Computed values

compound & symmetry & functional & result \\
\hline
Ba2MgSn & Fm-3m & DFT (r2SCAN) & unscreened free-carrier plasma energy ħω_p 1.94 eV; energy of the lowest-lying plasmon 9.39 eV; solar absorptance at zero transmittance 45 %; visible light transmittance of a 10 nm film 21 %; mean imaginary part of the interband dielectric function from 800 to 2500 nm 22 \\
ScPt2In7 & I4/mmm, No. 139 & DFT (r2SCAN) & unscreened free-carrier plasma energy ħω_p 5.09 eV; unscreened plasma energy (minimum over polarisation directions) 4.22 eV; energy of the lowest-lying plasmon 12.48 eV; Q_LSP (−ε′/ε″) at 633 nm 0.05; solar absorptance at zero transmittance 36 %; visible light transmittance of a 10 nm film 18 % \\
Ca4GeAs & P4/mmm, No. 123 & DFT (r2SCAN) & unscreened free-carrier plasma energy ħω_p 2.61 eV; unscreened plasma energy (minimum over polarisation directions) 2.52 eV; energy of the lowest-lying plasmon 0.89 eV; transparency bandwidth above the plasmon resonance 0.56 eV; solar absorptance at zero transmittance 70 %; visible light transmittance of a 10 nm film 53 % \\
SrRh2B2 & I4/mmm, No. 139 & DFT (r2SCAN) & unscreened free-carrier plasma energy ħω_p 2.52 eV; unscreened plasma energy (minimum over polarisation directions) 1.90 eV; energy of the lowest-lying plasmon 13.65 eV; solar absorptance at zero transmittance 57 %; visible light transmittance of a 10 nm film 39 %; spectral width of the hyperbolic regime 0.00 eV \\
Ba2Ti2O5 & Pmmm, No. 47 & r2SCAN+U & unscreened free-carrier plasma energy ħω_p 2.22 eV; unscreened plasma energy (minimum over polarisation directions) 1.09 eV; energy of the lowest-lying plasmon 0.78 eV; interband absorption edge 0.72 eV; transparency bandwidth above the plasmon resonance 0.00 eV; solar absorptance at zero transmittance 79 % \\
Mg2Ag8Ga & C2/m & DFT (r2SCAN) & unscreened free-carrier plasma energy ħω_p 7.05 eV; unscreened plasma energy (minimum over polarisation directions) 6.73 eV; energy of the lowest-lying plasmon 7.78 eV; Q_LSP (−ε′/ε″) at 633 nm 2.4; solar absorptance at zero transmittance 17 %; visible light transmittance of a 10 nm film 38 % \\
Y3IrB7 & Cmcm, No. 63 & DFT (r2SCAN) & unscreened free-carrier plasma energy ħω_p 2.33 eV; unscreened plasma energy (minimum over polarisation directions) 2.04 eV; energy of the lowest-lying plasmon 18.51 eV; solar absorptance at zero transmittance 55 %; visible light transmittance of a 10 nm film 35 %; spectral width of the hyperbolic regime 0.00 eV \\
Mg2AgGa3 & Fmmm, No. 69 & DFT (r2SCAN) & unscreened free-carrier plasma energy ħω_p 7.13 eV; unscreened plasma energy (minimum over polarisation directions) 5.73 eV; energy of the lowest-lying plasmon 12.75 eV; Q_LSP (−ε′/ε″) at 633 nm 0.40; solar absorptance at zero transmittance 24 %; visible light transmittance of a 10 nm film 12 % \\
Ca2Rh3ZnGa4 & P-4m2, No. 115 & DFT (r2SCAN) & unscreened free-carrier plasma energy ħω_p 4.65 eV; unscreened plasma energy (minimum over polarisation directions) 3.85 eV; energy of the lowest-lying plasmon 13.71 eV; Q_LSP (−ε′/ε″) at 633 nm 0.88; solar absorptance at zero transmittance 31 %; visible light transmittance of a 10 nm film 35 % \\
Hf2TiRh & P4/mmm, No. 123 & DFT (r2SCAN) & unscreened free-carrier plasma energy ħω_p 2.91 eV; unscreened plasma energy (minimum over polarisation directions) 2.23 eV; energy of the lowest-lying plasmon 13.10 eV; Q_LSP (−ε′/ε″) at 633 nm 0.39; solar absorptance at zero transmittance 40 %; visible light transmittance of a 10 nm film 30 % \\
BaMgIrZn2 & P4/mmm, No. 123 & DFT (r2SCAN) & unscreened free-carrier plasma energy ħω_p 4.35 eV; unscreened plasma energy (minimum over polarisation directions) 4.27 eV; energy of the lowest-lying plasmon 10.22 eV; solar absorptance at zero transmittance 57 %; visible light transmittance of a 10 nm film 44 %; spectral width of the hyperbolic regime 0.00 eV \\
MgPd2Au & P4/mmm & DFT (r2SCAN) & unscreened free-carrier plasma energy ħω_p 6.10 eV; unscreened plasma energy (minimum over polarisation directions) 5.82 eV; Q_LSP (−ε′/ε″) at 633 nm 0.19; solar absorptance at zero transmittance 38 %; visible light transmittance of a 10 nm film 23 %; spectral width of the hyperbolic regime 0.00 eV \\
Fe3Si & Pm-3m & DFT (r2SCAN) & unscreened free-carrier plasma energy ħω_p 5.49 eV; energy of the lowest-lying plasmon 19.74 eV; Q_LSP (−ε′/ε″) at 633 nm 0.18; solar absorptance at zero transmittance 39 %; visible light transmittance of a 10 nm film 20 %; mean imaginary part of the interband dielectric function from 800 to 2500 nm 27 \\
Nb2FeSi2 & Immm, No. 71 & DFT (r2SCAN) & unscreened free-carrier plasma energy ħω_p 3.32 eV; unscreened plasma energy (minimum over polarisation directions) 3.01 eV; energy of the lowest-lying plasmon 20.61 eV; solar absorptance at zero transmittance 45 %; visible light transmittance of a 10 nm film 23 %; spectral width of the hyperbolic regime 0.00 eV \\
ErPd2In & Fm-3m & DFT (r2SCAN) & unscreened free-carrier plasma energy ħω_p 6.10 eV; energy of the lowest-lying plasmon 12.26 eV; Q_LSP (−ε′/ε″) at 633 nm 1.6; solar absorptance at zero transmittance 32 %; visible light transmittance of a 10 nm film 59 %; mean imaginary part of the interband dielectric function from 800 to 2500 nm 30 \\
Sc3Mg12Zr & P4/mmm, No. 123 & DFT (r2SCAN) & unscreened free-carrier plasma energy ħω_p 3.76 eV; unscreened plasma energy (minimum over polarisation directions) 3.38 eV; energy of the lowest-lying plasmon 11.79 eV; Q_LSP (−ε′/ε″) at 633 nm 0.25; solar absorptance at zero transmittance 38 %; visible light transmittance of a 10 nm film 28 % \\
Ti3NbSn2N2 & P3m1, No. 156 & DFT (r2SCAN) & unscreened free-carrier plasma energy ħω_p 5.02 eV; unscreened plasma energy (minimum over polarisation directions) 3.29 eV; energy of the lowest-lying plasmon 15.98 eV; Q_LSP (−ε′/ε″) at 633 nm 0.16; solar absorptance at zero transmittance 40 %; visible light transmittance of a 10 nm film 27 % \\
HfB & Cmcm, No. 63 & DFT (r2SCAN) & unscreened free-carrier plasma energy ħω_p 5.13 eV; unscreened plasma energy (minimum over polarisation directions) 3.60 eV; energy of the lowest-lying plasmon 20.77 eV; solar absorptance at zero transmittance 50 %; visible light transmittance of a 10 nm film 33 %; spectral width of the hyperbolic regime 0.55 eV \\
ZrAuSn2 & P4/mmm, No. 123 & DFT (r2SCAN) & unscreened free-carrier plasma energy ħω_p 5.74 eV; unscreened plasma energy (minimum over polarisation directions) 5.65 eV; energy of the lowest-lying plasmon 14.67 eV; Q_LSP (−ε′/ε″) at 633 nm 0.12; solar absorptance at zero transmittance 34 %; visible light transmittance of a 10 nm film 18 % \\
Y2MgIr & P4/mmm & DFT (r2SCAN) & unscreened free-carrier plasma energy ħω_p 4.24 eV; unscreened plasma energy (minimum over polarisation directions) 3.26 eV; energy of the lowest-lying plasmon 11.94 eV; solar absorptance at zero transmittance 42 %; visible light transmittance of a 10 nm film 32 %; spectral width of the hyperbolic regime 0.00 eV \\
LaTa4N6 & Cmcm, No. 63 & DFT (r2SCAN) & unscreened free-carrier plasma energy ħω_p 2.95 eV; unscreened plasma energy (minimum over polarisation directions) 1.28 eV; energy of the lowest-lying plasmon 15.18 eV; Q_LSP (−ε′/ε″) at 633 nm 0.07; solar absorptance at zero transmittance 48 %; visible light transmittance of a 10 nm film 30 % \\
Na2HgPb & F-43m, No. 216 & DFT (r2SCAN) & unscreened free-carrier plasma energy ħω_p 3.34 eV; energy of the lowest-lying plasmon 9.41 eV; solar absorptance at zero transmittance 43 %; visible light transmittance of a 10 nm film 13 %; mean imaginary part of the interband dielectric function from 800 to 2500 nm 21 \\
BaCa2Zn & P4mm, No. 99 & DFT (r2SCAN) & unscreened free-carrier plasma energy ħω_p 2.96 eV; unscreened plasma energy (minimum over polarisation directions) 2.33 eV; energy of the lowest-lying plasmon 8.51 eV; Q_LSP (−ε′/ε″) at 633 nm 1.1; solar absorptance at zero transmittance 36 %; visible light transmittance of a 10 nm film 51 % \\
Y2In3 & Cmce, No. 64 & DFT (r2SCAN) & unscreened free-carrier plasma energy ħω_p 3.64 eV; unscreened plasma energy (minimum over polarisation directions) 2.58 eV; energy of the lowest-lying plasmon 12.16 eV; solar absorptance at zero transmittance 45 %; visible light transmittance of a 10 nm film 25 %; spectral width of the hyperbolic regime 0.00 eV \\